Calculations on L12 NbCo3 [Pm-3m] with DFT (r2SCAN) yield an electronic density of states near the Fermi level (within about 0.4 eV) of 0.836 states/eV per atom. Calculations on Ga₆As₃PN₂ [P1] with DFT-LDA (remark: doubtful) yield a hole conductivity effective mass (directional harmonic mean) of 0.453 m_e.